Pt$_3$PdS$_8$ (P$\bar{3}$m1) was studied in r2SCAN+rVV10 (remark: doubtful: it includes the strain energy of another functional's geometry), where its excess enthalpy over a mechanical mixture of P$\bar{3}$m1 PdS$_2$ and P$\bar{3}$m1 PtS$_2$ equals 0.732 meV atom⁻¹.